Calculated properties

| Formula | Symmetry | Case | Functional | Result |
|---|---|---|---|---|
| GeS(11-20) | R3m, no. 160 | 3.8 Å film | DFT (PBEsol) | specific surface energy 0.2 J/m² |
| Pb4Al2TaNbO12 | I4/mmm | - | SevenNet-l3i5 (machine-learned potential) | bulk modulus K 168 GPa |